Simulation summary

According to HSE03, Pt₈Zr (I4/mmm) has a density of states within about 0.4 eV of the Fermi level of 0.707 states/eV per atom.

At the GGA-PBEsol level, Pd₂Cl₃F₅ (Cm) shows a density of states within about 0.4 eV of the Fermi level of 0.668 states/eV per atom, a highest zone-centre vibration of the computed cell of 616.2 cm⁻¹ and an energy of mixing from PdF4 and PdCl4 in the I41md structure of 19.78 meV/atom.

According to DFT-LDA, AlB₂N₂P (P3m1) has a density of states within about 0.4 eV of the Fermi level of 0.073 states/eV per atom.

According to GGA-PBEsol, AlMo₂NbC₂ (P6₃/mmc) has a density of states within about 0.4 eV of the Fermi level of 0.513 states/eV per atom, a shear modulus (Hill average) of 143.2 GPa, a Young's modulus (Hill average) of 357.5 GPa, an elastic constant C11 of 445.8 GPa, an elastic constant C12 of 138.1 GPa and an elastic constant C13 of 147.6 GPa.

At the HSE03 level, In3GaNP2As (Pm) shows a density of states within about 0.4 eV of the Fermi level of 0.025 states/eV per atom and an energy of mixing from In4NP2As and Ga4NP2As in the Pmm2 structure of 0.756 meV/atom.

According to r²SCAN, Al₂CoFe₅V₄ (I4/mmm) (remark: doubtful) has a density of states within about 0.4 eV of the Fermi level of 0.549 states/eV per atom, a spin polarisation near the Fermi level of 45.85 %, a highest zone-centre vibration of the computed cell of 393.1 cm⁻¹, a largest spin moment on one atom of 1.633 μB and an energy of mixing from V2Fe3Al and V2Co3Al in the P4/mmm structure of 4.239 meV/atom.

At the DFT-LDA level, Pt₂Nd (Fd3̄m) shows a density of states within about 0.4 eV of the Fermi level of 3.191 states/eV per atom, a spin polarisation near the Fermi level of 83.53 % and a largest spin moment on one atom of 3.271 μB.

According to HISS, Ir₂NbTaLa (F222) has a density of states within about 0.4 eV of the Fermi level of 0.498 states/eV per atom and a highest zone-centre vibration of the computed cell of 261.3 cm⁻¹.

According to r²SCAN, Ta₃CdB₈ (P6/mmm) (remark: doubtful: it relaxed to a cell whose proportions differ from the given one's by over 8%) has a density of states within about 0.4 eV of the Fermi level of 0.237 states/eV per atom.

At the r2SCAN+rVV10 level, Al₄Sc₃YSi₄ (Cm) shows a density of states within about 0.4 eV of the Fermi level of 0.306 states/eV per atom.

According to GGA-PBEsol, WSbO₄ (Pnc2) (on the lattice of WBiO4) has a density of states within about 0.4 eV of the Fermi level of 0.338 states/eV per atom and a highest zone-centre vibration of the computed cell of 911.6 cm⁻¹.

According to optPBE-vdW, tantalum monosulfide (P6₃/mmc) has a density of states within about 0.4 eV of the Fermi level of 0.602 states/eV per atom and a highest zone-centre vibration of the computed cell of 359.5 cm⁻¹.

According to optPBE-vdW, Sc₂Sr₃O₇ (I4/mmm) (on the lattice of Ba3Sc2O7) has a density of states within about 0.4 eV of the Fermi level of 1.015 states/eV per atom.

According to r²SCAN, TaNbAsP (Imm2) has a density of states within about 0.4 eV of the Fermi level of 0.192 states/eV per atom.

According to HSE, Sc2MoAl2Ga (C2/m) has a density of states within about 0.4 eV of the Fermi level of 0.503 states/eV per atom, a shear modulus (Hill average) of 74.89 GPa, a Young's modulus (Hill average) of 184.9 GPa, a highest zone-centre vibration of the computed cell of 426.8 cm⁻¹, an energy of mixing from Sc2MoAl3 and Sc2MoGa3 in the R-3m structure of -6.567 meV/atom and a Poisson's ratio (Hill average) of 0.235.

According to r2SCAN-L, Cu₂Rh₄Zr₅Hf (I4mm) (+4.5% biaxial strain in the (110) plane, other dimensions held) has a density of states within about 0.4 eV of the Fermi level of 0.945 states/eV per atom.

At the HSE level, LuScAl4S8 (C2/m) (on the lattice of LuScIn4S8) shows a density of states within about 0.4 eV of the Fermi level of 0.304 states/eV per atom.

According to GGA-PBEsol, Sc2CuAg (P4/mmm) has a density of states within about 0.4 eV of the Fermi level of 0.931 states/eV per atom, a shear modulus (Hill average) of 35.97 GPa, a Young's modulus (Hill average) of 95.74 GPa, a highest zone-centre vibration of the computed cell of 246.8 cm⁻¹, a Poisson's ratio (Hill average) of 0.331 and a longitudinal speed of sound in a polycrystal of 4.868 km/s.

According to vdW-DF, Pd₈V₃Nb (C2/m) has a density of states within about 0.4 eV of the Fermi level of 0.801 states/eV per atom.

At the DFT-LDA level, Ga₃Cu₆SrBa₂ (C2/m) (remark: doubtful) shows a density of states within about 0.4 eV of the Fermi level of 0.574 states/eV per atom.

At the r²SCAN level, Ca₄GeP (P4/mmm) shows a density of states within about 0.4 eV of the Fermi level of 0.359 states/eV per atom.

According to MS2, AlRu₂Fe (R3̄m) has a density of states within about 0.4 eV of the Fermi level of 0.611 states/eV per atom and a largest spin moment on one atom of 2.804 μB.

At the r²SCAN level, Ga₃CdCa (F222) shows a density of states within about 0.4 eV of the Fermi level of 0.217 states/eV per atom.

According to HISS, Pt₁₀RhIr (C2/m) has a density of states within about 0.4 eV of the Fermi level of 0.966 states/eV per atom.